Simulation summary

According to rev-vdW-DF2, a 2D slab of SnHfO3 (R-3) (1 layer) has a hole mass (harmonic mean over directions) of 1.639 m_e. According to PET-OMat-S (machine-learned potential), the antifluorite Mg2Ge (311) surface (Fm-3m) (13.4 Å film) has a surface energy of 1.04 J/m².